Simulation summary

ordered In0.2Ga0.6Al0.2P0.2As0.8 [Cm, no. 8] by LAK (remark: doubtful: it includes the strain energy of another functional's geometry) => mixing enthalpy with respect to Imm2 Ga4AlPAs4 and Imm2 In4AlPAs4 12.33 meV atom⁻¹